thulium nickel germanide (TmNiGe) (P63/mmc); PBEsol; magnetization M 0.48 μ_B/atom
calcium indium chloride (CaInCl6) (Fm-3m); SCAN+rVV10; formation energy from the elements -1.50 eV atom⁻¹
Rh-Mn-In compound Rh2MnIn (P4/mmm); PET-OMat-S (machine-learned potential); volume per atom 15.5 A^3/atom
Fe3Pt2Co5 (P4/mmm); PBEsol (remark: doubtful); average DOS within approximately ±0.2 eV of the Fermi level 0.798 states/eV per atom; E_MAE (easy axis > 0) -0.545 meV/atom; E_MCA/V (easy axis positive) -7.448 MJ/m³
KBa2O6Br (R-3); GAM (remark: without LO-TO splitting); ω_max(Γ) 631 cm^-1
Gd2CN2O2 (P-3m1), +0.75% equibiaxial strain in (0001); MS1; directionally averaged hole effective mass (harmonic mean) 3.623 m_0; largest local magnetic moment (spin contribution) 6.822 μ_B
LaV2O6 (C2/m), on the lattice of ScV2O6; PBEsol; magnetization M 0.11 μ_B/atom
barium indium gallium oxide (BaInGaO4) (Imma); PBEsol; average electron effective mass 0.28 m_0
CuFeSb2O6 (R3), at the lattice parameters of FeCuBi2O6; PBEsol; mean nearest-neighbor separation 2.013 angstrom; average distance from the Sb site to its 6 nearest neighbors 2.154 angstrom
MnPt3Ni4 (P4/mmm), -0.5% biaxial strain in the (001) plane; PBEsol (remark: not the ground state); cell parameter a 2.671 angstrom; cell length c 14.02 angstrom; crystallographic density Dx 14.52 g/cm³; mean nearest-neighbor separation 2.556 angstrom; shortest Pt nearest-neighbour distance 2.598 angstrom; largest Pt–ligand distance in the first coordination shell 2.671 angstrom
Rb2KNb3O9 (P3m1), at 6 GPa; HSE06; computed band-gap energy 3.72 eV
InK4BrCl4 (Cm), (001) biaxial strain, ε∥ = +2.4%, ε⊥ = 0; r2SCAN; computed band-gap energy 3.62 eV
MnCd4S4Se (I-4), NM calculation; N12 (remark: doubtful: it includes the strain energy of another functional's geometry); ΔE vs. FM start 1468 meV per Mn atom
MgZnMo2O8 (P2); PBEsol; volume per atom 10.8 A^3/atom
ZrTeClI (R3m); r2SCAN+D3(BJ); formation energy from the elements -1.09 eV atom⁻¹
potassium cyanide (R3m), P = 20 GPa; TM; volume per atom 12.9 A^3/atom